Simulation summary

Within r2SCAN, tetragonal Th$_{3}$Si$_{2}$ (1 0 1) (P4/mbm) (5.4 Å film) is found to have a density of states within about 0.2 eV of the Fermi level of 1.095 states/eV per atom. tetragonal CoRuAl$_{2}$ (1 1 0) (P4/mmm) (6.2 Å film) was studied in PW91, where its density of states within about 0.2 eV of the Fermi level equals 1.063 states/eV per atom. A (010)-cut slab of TiAl$_{2}$ (about 12 Å thick) was studied in r²SCAN+rVV10, where its density of states within about 0.2 eV of the Fermi level equals 0.443 states/eV per atom. cubic Ta$_{3}$Ti (Fm$\bar{3}$m) was studied in r2SCAN, where its density of states within about 0.2 eV of the Fermi level equals 1.636 states/eV per atom and its mean Fermi velocity equals 4.301 10⁵ m/s. orthorhombic WMo$_{2}$ (Fmmm) was studied in PBE, where its density of states within about 0.2 eV of the Fermi level equals 0.565 states/eV per atom and its mean Fermi velocity equals 7.417 10⁵ m/s. monoclinic Hf$_{2}$TaC$_{3}$ (1 0 0) (C2/m) (20.4 Å film) was studied in PBE (remark: doubtful: the k-mesh, or the interpolation on it, may be too coarse), where its density of states within about 0.2 eV of the Fermi level equals 0.209 states/eV per atom. half-Heusler MgCuSn (1 1 0) (4.4 Å film) was studied in LDA (remark: doubtful), where its density of states within about 0.2 eV of the Fermi level equals 0.526 states/eV per atom. orthorhombic HfZrTiN$_{3}$ (0 1 0) (Imm2) (6.7 Å film) was studied in PBEsol, where its density of states within about 0.2 eV of the Fermi level equals 0.344 states/eV per atom. 3R-tantalum disulfide was studied in LDA, where its density of states within about 0.2 eV of the Fermi level equals 0.746 states/eV per atom and its mean Fermi velocity equals 2.770 10⁵ m/s. orthorhombic ordered W$_{0.5}$Mo$_{0.5}$GeSi (0 1 0) (Amm2) (7.0 Å film) was studied in r²SCAN+SOC (remark: doubtful), where its density of states within about 0.2 eV of the Fermi level equals 0.628 states/eV per atom. orthorhombic TiAl$_{2}$N$_{3}$ (0 1 0) (Pmmn) (8.2 Å film) was studied in PBEsol, where its density of states within about 0.2 eV of the Fermi level equals 0.136 states/eV per atom. Within optB88-vdW, hcp copper (0001) (12.3 Å film) is found to have a density of states within about 0.2 eV of the Fermi level of 0.338 states/eV per atom. Within PBE, the (100) surface of PtNiGe (I-4m2) (3.9 Å film) is found to have a density of states within about 0.2 eV of the Fermi level of 0.636 states/eV per atom. The (10-10) surface of Ni2Ge (P63/mmc) (13.8 Å film) was studied in PBEsol, where its density of states within about 0.2 eV of the Fermi level equals 0.669 states/eV per atom. Within PBE, monoclinic HfZrNbN$_{3}$ (1 0 0) (P2$_{1}$/m) (11.2 Å film) is found to have a density of states within about 0.2 eV of the Fermi level of 0.487 states/eV per atom. Within PBE+D3(BJ), orthorhombic MgPb (1 0 0) (Pmma) (8.0 Å film) (remark: doubtful) is found to have a density of states within about 0.2 eV of the Fermi level of 0.601 states/eV per atom.